Simulation summary

Within HSE03, intermetallic Ir$_{2}$ZnAl (space group P4/mmm) is found to have a D(E) averaged from about 0.2 eV below to about 0.2 eV above E$_{F}$ of 0.192 states/eV per atom, a Fermi-surface average of v$_{F}$ of 10.90 10⁵ m/s, a G$_{Hill}$ of 125.4 GPa, a modulus of elasticity (Hill average) of 319.7 GPa, an elastic constant C$_{11}$ of 394.3 GPa and an elastic constant C$_{12}$ of 161.4 GPa.
Within DFT-r2SCAN, zinc-blende ZnS (space group F-43m) (-1% biaxial strain in the (111) plane) is found to have an E(ε) − E(0) of 2.115 meV/atom and an average in-plane stress (tensile positive) of -1.658 GPa.
Within DFT-PBEsol, LaAu2In2 (space group I4/mmm) is found to have an elastic constant C$_{33}$ of 129.7 GPa, an elastic constant C$_{44}$ of 27.97 GPa, a Drude ħω_p (rms average over x, y and z) of 5.170 eV, an in-plane Drude plasma frequency of 5.623 eV, an intraband plasma frequency ω$_{p}$ (E ∥ c) of 4.119 eV and a ρ × λ (directional average) of 13.43 10⁻¹⁶ Ω m².
indium telluride (In$_{2}$Te$_{5}$) (space group I4/m) was studied in PET-OMAD-S (machine-learned potential), where its formation energy per atom equals -0.20 eV per atom. When In2Te5 (phase not stated) is measured, the formation enthalpy is -175.3 kJ/mol, or -0.2596 eV/atom (298.15 K).
ScIn2GaN4 (space group C2/m) (+1.5% biaxial strain in the (010) plane) was studied in DFT-r2SCAN, where its volume per atom equals 11.8 Å^3/atom.
ordered Hf$_{0.75}$Ti$_{0.25}$C (space group Pm$\bar{3}$m) was studied in DFT-PBEsol, where its D(E) averaged from about 0.2 eV below to about 0.2 eV above E$_{F}$ equals 0.136 states/eV per atom, its G$_{Hill}$ equals 188.8 GPa, its modulus of elasticity (Hill average) equals 452.2 GPa, its elastic constant C$_{11}$ equals 534.2 GPa, its elastic constant C$_{12}$ equals 107.0 GPa and its elastic constant C$_{44}$ equals 173.8 GPa.
ordered Cd$_{0.5}$Zn$_{0.5}$Te (space group Cm) was studied in mBEEF (remark: doubtful: it includes the strain energy of another functional's geometry), where its formation energy per atom equals -0.53 eV per atom.
Within MS-PBEl, Ta4C3Si (space group Pmm2) is found to have a D(E) averaged from about 0.2 eV below to about 0.2 eV above E$_{F}$ of 0.283 states/eV per atom.
Within DFT-PBEsol, tin platinum oxide (SnPtO$_{4}$) (space group P2/m) is found to have a bulk modulus of 194 GPa.
zirconium titanium oxide (ZrTi$_{2}$O$_{6}$) (space group Cm) was studied in DFT-HSE06, where its volume per atom equals 11.5 Å^3/atom.
Within DFT-HSE06, intermetallic Cd$_{3}$Cu (space group Pmm2) is found to have a calculated band-gap energy of 0.00 eV.
Within GW (G0W0@r²SCAN), ordered In$_{0.875}$Al$_{0.125}$P (space group F$\bar{4}$3m) (on the lattice of In7AlAs8) is found to have a calculated direct gap E$_{g}$,dir of 0.929 eV.
MgCdZnO3 (space group P63mc) was studied in DFT-r2SCAN, where its formation energy per atom equals -1.84 eV per atom.
ordered K$_{0.75}$Rb$_{0.25}$F$_{2}$ (space group Immm) was studied in r²SCAN+D3(BJ)-ATM (remark: doubtful: the cell and its end members may not have kept one structure), where its RbF$_{2}$–KF$_{2}$ mixing energy (I4/mmm endmembers as reference) equals 4.122 meV/atom.
Within DFT-PBEsol, Sc$_{3}$Te$_{2}$Se (space group P$\bar{3}$m1) (-4.5% uniaxial strain along [0001]) is found to have a volume per atom of 22.6 Å^3/atom.
Within AK13, YAsO$_{4}$ (space group I4$_{1}$/a) (on the lattice of ScAsO4) is found to have a calculated band-gap energy of 5.79 eV.